First-principles data

## Co2(CO)8 adsorbed on silanol-terminated α-cristobalite SiO2(101), 4.9 single (non-geminal) silanols per nm², coverage 0.61 per nm², intact
rev-vdW-DF2//r2SCAN+rVV10 results
remark: the same calculation in r2SCAN+rVV10 missed its lab check
adsorption energy (negative if bound): -0.52 eV

## ZrCl4 adsorbed at the a-Si3N4 surface with 4.3 nm⁻² NH2 and 4.3 nm⁻² NH, coverage 0.86 per nm², intact
r2SCAN+rVV10 results
remark: not checked against measurements; one small patch, and a learned potential made the glass; the surface is metastable, as it has a lower form
adsorption energy (negative if bound): -2.08 eV

## adsorbed CH3 on NiAl(110) (mixed Al/Ni termination, CO precoverage 8.5 nm⁻²), 0.94 nm² cell
r2SCAN+rVV10//rev-vdW-DF2 results
remark: the same calculation in rev-vdW-DF2 missed its lab check on clean surfaces
adsorption energy (negative if bound): -1.28 eV
change in adsorption energy from the clean surface (positive if weaker): 0.41 eV

## atomic O adsorbed on fluorinated bixbyite Y2O3(111), with 9.3 F per nm², coverage 0.52 per nm²
HSE06-D3//r2SCAN+rVV10 results
remark: not checked against measurements; one of several forms of this termination
adsorption energy (negative if bound): -2.23 eV
adsorption energy (against half a free O2 molecule): 0.48 eV

## SiH2(NHtBu)2 adsorbed on Si(111), with one CH3 on each top Si atom, coverage 0.65 per nm², intact
rev-vdW-DF2//r2SCAN+rVV10 results
remark: not checked against measurements
adsorption energy (negative if bound): -0.47 eV

## MoO2Br2 adspecies on the Si termination of Mo3Si(110)
optB88-vdW//rev-vdW-DF2 results
remark: the same calculation in rev-vdW-DF2 missed its lab check
adsorption energy (negative if bound): -3.34 eV
formation energy (against Mo(s), HBr(g), H2O(g) and H2(g)): -4.32 eV

## TiCl4 adsorbed on AlN(10-10) whose surface Al and N atoms each bind a single F and a single H, respectively, coverage 1.08 per nm², intact
r2SCAN+rVV10 results
remark: not checked against measurements
adsorption energy (negative if bound): -0.87 eV

## MoO2Cl adsorbed on Mo(321)
r2SCAN+rVV10//rev-vdW-DF2 results
remark: the same calculation in rev-vdW-DF2 missed its lab check
adsorption energy (negative if bound): -7.12 eV
formation energy (against Mo(s), HCl(g), H2O(g) and H2(g)): -5.17 eV

## CH3OH adsorbed on Ni/Si-terminated NiSi(111)
r2SCAN+rVV10//rev-vdW-DF2 results
remark: the same calculation in rev-vdW-DF2 missed its lab check
adsorption energy (negative if bound): -1.04 eV
formation energy (against CH4(g), H2O(g) and H2(g)): 0.24 eV

## 1,2,4-triazole adsorbed on hydroxylated α-Al2O3(0001), with 15.3 bridging OH per nm², coverage 0.73 per nm², intact
RPBE-D3//r2SCAN+rVV10 results
remark: not checked against measurements
adsorption energy (negative if bound): -0.82 eV

## SF4 on the Ru(0001) surface covered by one monolayer of H occupying fcc threefold hollows, coverage 0.99 per nm², intact
rev-vdW-DF2 results
remark: not checked against measurements
adsorption energy (negative if bound): -0.25 eV

## HfCl4 adsorbate on a bare m-ZrO2(001) slab, coverage 0.93 per nm², intact
r2SCAN+rVV10 results
remark: not checked against measurements; partly dissociated, with a bond stretched by over 18%; the surface is metastable, as it has a lower form; a bond of the surface opens
adsorption energy (negative if bound): -4.29 eV